Simulation summary

Formula; Space group; Case; Method; Remark; Result
an extra In atom in amorphous TiO2; -; charge +3, Fermi level at mid-gap, mean over cells' lowest sites; DD-PBE0 on r²SCAN geometries; "not checked against measurements; a learned potential made the glass"; solution energy referenced to the isolated In atom -5.41 eV
amorphous HfO2 surface with 6.7 nm⁻² OH, modified by OH→Br replacement at 0.8 nm⁻²; -; recoil ejection of HfBr from the surface, T = 0 K, supercell area 1.19 nm², outward normal recoil of the whole HfBr species, with its Hf atom 2.37 Å deeper than the topmost atom and 6 Hf–O bonds to the surface; r²SCAN+rVV10 on r²SCAN geometries; "not checked against measurements; a learned potential made the glass"; frozen-fragment dissociation energy for loss of neutral HfBr 21.30 eV
(101) surface of α-cristobalite SiO2 with 4.9 Q³ silanols/nm²; -; band of the Hf-O stretch of OH bonded to Hf (one mode per cell) at the reacting site after the step Hf-O-H* + AlMe3 → Hf-O-AlMe2* + CH4 (earlier: HfCl4 binds at O-H and loses Cl as HCl, then H2O replaces the grafted group's Cl with OH, releasing HCl (three times)), in-plane cell area of 1.6 nm²; rev-vdW-DF2; "such values missed their lab check in r2SCAN+rVV10; the product may have lower forms; less sure, as it couples to atoms that were held"; ω_harm 604 1/cm
pristine Ta(110); -; "surface Ta atom (bonded to 2 H and 10 Ta, and to Si of the adsorbate; 0.2 Å above the adsorbate-free surface's top heavy atom) beside the adsorbed product of the step SiH4 → SiH3* + H*, adsorption density 0.81 nm⁻²"; r²SCAN+rVV10; the product may have lower forms; "shortest Ta–H bond 1.91 Å; max. Ta-H bond distance 1.99 Å; shortest Ta–Ta bond 2.83 Å; longest Ta–Ta bond length 3.41 Å; length of the Ta-Si bond to the adsorbed species 2.62 Å"
bare Cu(111) surface; -; band of the symmetric Mo-O stretch of O bonded to Cu and Mo (one mode per cell) at the reacting site after the step MoO2Cl2 → MoO2Cl* + Cl*, in-plane cell area of 0.9 nm²; r²SCAN+rVV10; "such values missed their lab check in r2SCAN+rVV10; the product may have lower forms"; ω_harm 883 1/cm
amorphous oxide with a metal composition of In:Ga:Zn = 2:3:1; -; "hydroxyl's O at interstitial H (charge -1; with two electrons trapped on metals)"; LAK ΔSCF on r²SCAN geometries; "a learned potential made the glass; some sites may ionize in a larger cell; some sites aren't minima in HSE06; some sites include a lasting rearrangement of the glass; most sites are probably less stable than at charge +1"; site-to-site variation (1σ) in the O 1s core-level shift across 34 sites 0.50 eV
single H atom with free-standing divacancy-containing graphene; -; -; HSE06-D3(BJ) on r²SCAN+rVV10 geometries; "barely checked against measurements; bonds of the sheet break open"; "formation energy at the deepest site with ½ H2 as reference -0.40 eV; change in adsorption energy from the pristine sheet to the deepest site, negative if more strongly bound -1.89 eV"
gaseous AlOF; -; name: fluorooxoaluminium; binary-encounter-Bethe (BEB) theory on G0W0 levels//ωB97X-D3(BJ); this method missed its lab check; maximum total EI cross section 5.85 Å²
wurtzite GaN; P63mc; Li on Ga's site next to Sn on Ga's site, in its lowest form at each charge; DD-r²SCAN; not checked against measurements; "relaxation volume in charge state 0 7.9 Å3; strain derivative of the formation energy in charge state 0 under tensile biaxial strain in the (001) plane -174 meV/%; lowest slope of formation energy vs. tensile strain among defect orientations, uniaxial stress along [100], charge 0 -76 meV/%; rate of change of the formation energy with uniaxial-stress tensile strain along [100], q = 0, highest value over orientations -48 meV/%"
MoSi2; I4/mmm; Cl at an interstitial site (Cl_i), minimum-energy position, for HCl decomposing to dissolved Cl and free H2; PBEsol on rescaled r²SCAN geometries; not checked against measurements; "solution energy without ZPE correction 8.49 eV; solution energy including r2SCAN zero-point energy 8.51 eV"
c-Si; -; B–Au defect pair (BSi–AuSi), total magnetization (μB): 1 for q = +1, 2 for q = 0; DD-r²SCAN; "the spin is unsure; such barriers missed their lab check, and real ones can be far lower"; "nonradiative electron capture barrier in the Marcus approximation, charge state +1 before capture 2.19 eV; non-radiative hole-capture barrier by Marcus theory, starting from charge state 0 0.09 eV"
amorphous oxide with a metal composition of In:Ga:Zn = 5:1:3; -; "O atom (neighbours Ga at 1.86 Å (which has 4 O), Zn at 1.97 Å (4 O), In at 2.19 Å (5 O), In at 2.35 Å (6 O); 3.06 Å from the defect) at an O vacancy with one H 2.4 Å away (charge 0; as H on metal; the missing O was bonded to 2 In, 1 Ga and 1 Zn; the metals nearest to the vacant site are In at 2.0 Å, In at 2.0 Å, In at 2.6 Å, In at 3.3 Å and Ga at 3.5 Å)"; r²SCAN; "a learned potential made the glass; the structure isn't a minimum in HSE06; it may ionize in a larger cell; this form is never the stable one in HSE06"; "s contribution to the local spin moment in the PAW sphere 0.005 electrons; p-projected spin density integrated over the atomic PAW sphere 0.039 electrons"
reaction AlH(CH3)2* → AlH(CH3)* + CH3* on Al-terminated γ-TiAl(110) precovered with 10.2 CH3 per nm²; -; in-plane cell area 1.37 nm²; rev-vdW-DF2; "this method missed its lab check on clean surfaces' barriers; the surface itself rearranges; an adsorbed state may be short-lived; it may split as it lands; the layer has a lower arrangement that the search missed; the layer rearranges into a higher form than its reference, and a lower one may exist; may include a further rebuilding of the surface"; ETS − EIS, with the adsorbed reactant as initial state 2.96 eV
initially bare In0.5Ga0.5As(110), after adsorbing 1.4 Cl per nm²; -; reaction HCl(g) → Cl(surface) + 1/2 H2(g), 1.46 nm² cell; r²SCAN+rVV10; "this method missed its lab check on metals; a rebuilt layer, which a real surface needn't reach; the alloy is an ordered stand-in"; mean energy change of the reaction on going from zero to this coverage -0.83 eV
zinc-blende Si0.5Ge0.5; -; vacancy–vacancy defect pair (VGe–VGe), chemically ordered alloy, total spin moment of 1 μ_B in the -1 charge state and 0 μ_B in the -2 charge state; HISS; "the same atoms are lower as another defect; such values missed their lab check"; "structural relaxation energy of the q = -1 state from the atomic positions of the q = -2 state 0.20 eV; Huang–Rhys factor for lattice relaxation after the charge-state change -2 → -1, evaluated in charge state -1 14; effective mode energy in charge state -1, one-dimensional -1/-2 configuration coordinate 14 meV; structural relaxation energy of the q = -2 state from the atomic positions of the q = -1 state 0.31 eV; Huang–Rhys factor for lattice relaxation after the charge-state change -1 → -2, evaluated in charge state -2 19; effective mode energy in charge state -2, one-dimensional -1/-2 configuration coordinate 16 meV"
bare non-crystalline Al2O3; -; intact adsorbed ZnEt2, adsorption density 0.90 nm⁻²; r²SCAN on r²SCAN+rVV10 geometries; "one small patch, and a learned potential made the glass; at best metastable, as a reacted form is lower; a bond of the surface opens"; vacuum level with the adsorbate relative to that of the adsorbate-free surface -0.35 eV
a-In-Zn-O (cation ratio In:Zn = 5:1); -; "O atom (bonded to 3 In and 1 Zn; to 1 In and 3 Zn without the defect; 1.55 Å from the defect) at interstitial H (charge -1; as a hydroxyl; nearest metals Zn at 2.4 Å, Zn at 2.4 Å, Zn at 2.5 Å, In at 2.5 Å and In at 3.1 Å)"; LAK on r²SCAN geometries; "such values missed their lab check; a learned potential made the glass; metals trap two of the electrons, and in HSE06 such forms are almost never as stable as charge +1; includes a lasting rearrangement of the glass"; NQCC C_Q for ¹⁷O 1.68 MHz
BN; F-43m; O on N's site next to a vacancy of B, charge 0, spin 1, about C3v symmetry, nucleus: B with 4 N at 1.51 to 1.58 Å, 1.51 Å from the atom with the most spin, mean of 3 alike; r²SCAN on HSE06 geometries; in a test radical the isotropic part was over 25% off the all-electron value; "isotropic ¹¹B hyperfine coupling constant -9.63 MHz; ¹¹B anisotropic hyperfine constant b (A∥ = a + 2b) 1.08 MHz"
NH3-assisted hydrolysis of the Si–Ge bond in the SiGe cluster model Si(GeH3)3-GeH3 in aqueous solution; -; with 3 extra explicit water molecules and 1 M etchant, via an associative route; LC-ωPBE-D3(BJ)/SMD//B3LYP-D4; "this method missed its lab check; ωB97M-V's barriers for Ge and SiGe are far above those from measured etch rates"; "ΔG‡(25 °C, largest rise from reactants or any earlier minimum) 104.6 kJ/mol; lg(k/s⁻¹) per bond from Eyring theory at 25 °C and c(etchant) = 1 mol/L -5.5"
a-In-Zn-O (cation ratio In:Zn = 2:1); -; "O atom (bonded to 3 In and 1 Zn; 3.17 Å from the defect) at interstitial H (charge +1; as a hydroxyl; nearest metals In at 2.6 Å, Zn at 2.6 Å, In at 2.7 Å, In at 2.7 Å and In at 3.0 Å)"; LAK on r²SCAN geometries; "such values missed their lab check; a learned potential made the glass; includes a lasting rearrangement of the glass"; NQCC C_Q for ¹⁷O 2.26 MHz
formation of Mo(OH)Cl4F from MoOCl4 and HF via gas-phase addition; -; -; ωB97X-D3(BJ); -; Hirshfeld atomic charge q(Mo) in the product 0.85 e
S-substituted 4H-SiC (P63mc, dopant concentration 7.6×10²⁰ cm⁻³, 1.56% of C positions); -; periodic dopant array (neutral), hexagonal site, first shell 4 Si, lattice not relaxed for doping (undoped r2SCAN), Cs point group at the site, without SOC; HSE06 on r²SCAN geometries; "not checked against measurements; another form is close in energy, and other methods may prefer it; one dopant per cell can't show mixed charge states"; number of free carriers per dopant atom in the host bands 0.00
the reaction SiH2I2* → SiH2I* + I* on Co/Si-terminated CoSi(100) precovered with 2.6 acac per nm²; -; 1.56 nm² cell, acac: acetylacetonate; harmonic transition-state theory on rev-vdW-DF2; "this method missed its lab check on clean surfaces' barriers; it may split as it lands"; "log10 of the forward rate coefficient in s⁻¹ at 200 °C 10.2; log10 of the forward rate coefficient in s⁻¹ at 300 °C 10.6; log10 of the forward rate coefficient in s⁻¹ at 400 °C 11.0"
bulk solid Sc2O3; Ia-3; etch reaction 1/2 Sc2O3(s) + 3 H(Me2amd)(g) → Sc(Me2amd)3(g) + 1.5 H2O(g) (Me2amd = N,N'-dimethylacetamidinate); rev-vdW-DF2//r²SCAN+rVV10; only r2SCAN+rVV10 has a lab check's verdict; overall energy of reaction per atom etched 2.05 eV
polar orthorhombic (Pca21) ZrO2 with Ba on 3.12% of the cation sites and Nb on 6.25% of the cation sites; -; stress-free, one quasi-random Zr29Nb2BaO64 cell, uniform polarization reversal through the tetragonal structure; r²SCAN; "the same calculation in r2SCAN+rVV10 missed its lab check; real films switch at far lower fields"; "homogeneous-switching coercive field from the path's steepest slope, forward 9.4 MV/cm; intrinsic coercive field from max. dE/dP along the path, backward switching 8.0 MV/cm"
rutile GeO2; P42/mnm; Sb on Ge's site next to a vacancy of Ge, in its lowest form at each charge; r²SCAN; not checked against measurements; "lowest diagonal component of the elastic dipole tensor in its principal axes, for charge state -3 and a Fermi level at the valence band edge (positive if it swells the crystal) 13.8 eV; elastic dipole tensor, middle principal component, q = -3, EF at VBM, positive if the defect expands the lattice 18.8 eV; maximum eigenvalue of the elastic dipole tensor Pij for q = -3 and EF = E_VBM (positive = expansive) 25.0 eV"
regular Si-O bond near the interface of amorphous SiO2 on β-Ga2O3(-201); -; 1.7 Å into the amorphous SiO2 from interface 1, total charge 0, reaction: Si-O + H2 → Si-H + H-O; HISS + transition-state theory with a kT/h prefactor; "one path at one site in one model; the bonds that change differ from those named; an end point may not be fully relaxed; more than one step, with one saddle converged; not checked against measurements"; "log10(k_rev/s⁻¹) with zero-point energy correction at 125 °C -7.6; log10(k_rev/s⁻¹) with zero-point energy correction at 400 °C 1.0"
gas-phase ligand-exchange TS for TiHCl3 + SiH4 → TiH2Cl2 + SiH3Cl; -; along the singlet reaction coordinate; ωB97X-D3(BJ); -; "magnitude of the imaginary vibrational frequency 243 1/cm; Ti–Si bond length (additional bond between the reactants) 2.60 Å; Mayer bond order (MBO) of the additional Ti–Si bond linking the reactants 0.43; Ti–H bond length (additional bond between the reactants) 2.11 Å; Mayer bond order (MBO) of the additional Ti–H bond linking the reactants 0.20; sum of Hirshfeld atomic charges Σq over the fragment from reactant 1 -0.10 e"
SbOF3(OH)2²⁻ (aq); -; geometry: octahedral, multiplicity: 1; ωB97M-V/SMD//B3LYP-D4 with no outer waters; -; "Sb–F Wiberg bond index 0.42; WBI(Sb–O_oxo) 0.95; Wiberg index for the antimony–hydroxide bond 0.56"
amorphous In-Ga-Zn oxide (In:Ga:Zn = 3:2:1); -; O atom (neighbours Ga at 1.84 Å (which has 4 O), In at 2.04 Å (6 O), In at 2.28 Å (6 O)), defect-free, quenched sample 1, 1 eV broadening, energy scale calibrated to ZnO's measured peak; r²SCAN with half a core hole; "such values missed their lab check; a learned potential made the glass"; "O K-edge absorption threshold (taken at a cross-section of 0.25 Mb) 531.75 eV; O K-edge XAS centroid (528–548 eV) 538.50 eV; photon energy of the 1st of 2 absorption maxima at the oxygen K edge 534.1 eV; photon energy of O K-edge absorption peak 2 of 2 538.2 eV"
Ni/Ag(110) (single adatom); -; -; RPBE; "the same calculation in r2SCAN+rVV10 missed its lab check on barriers; the adatom is metastable, as it's lower once it enters or rearranges the surface"; "minimum activation energy for surface diffusion by hopping 0.291 eV; surface migration energy by the hopping mechanism, second easiest direction 1.184 eV; exchange-mechanism migration barrier of the adatom at the surface 0.224 eV"
tetragonal SrTiO3; I4/mcm; Ru on Ti's site, charge +2, spin 1, about C1 symmetry, nucleus: O with 1 Ru at 1.87 Å, 1 Ti at 2.12 Å and 3 Sr at 2.71 to 2.81 Å, 1.87 Å from the atom with the most spin; PBEsol on HSE06 geometries; some of the distortion may be the host's own; "isotropic ¹⁷O hyperfine constant A_iso -1.02 MHz; A_dip(¹⁷O) (A∥ = A_iso + 2A_dip) -8.72 MHz; Voronoi spin population of the atom 0.100 electrons"